DFT results

PBEsol on rescaled r²SCAN geometries run on Cu (Fm3̄m, cubic), cleavage through a sheet of Ta on Cu sites in the (111) plane, tantalum sheet concentration 4.52/nm², equivalent to 1 in every 4 primitive planar cells, neutral supercell, split at an interlayer distance of 2.06 Å (remark: the same calculation in r2SCAN missed its lab check) finished: relaxed ΔW_sep per Ta atom (bulk-to-surface E_seg, negative if embrittling) = 0.10 eV, relative change in relaxed work of separation with respect to the pure crystal = 2.1 %